Bi3O4I in No. 123 / SevenNet-0 (machine-learned potential) / energy of formation: -1.21 eV/atom
Li2PbSe2 in P-3m1 / r2SCANh / theoretical band gap: 2.40 eV
Au2Ga2Se3S in No. 6 / r2SCAN+D3(BJ) / theoretical band gap: 0.83 eV
Sc2Co3Ir in No. 166 / r²SCAN / lowest optical phonon at the zone centre (negative if imaginary): 112.2 cm⁻¹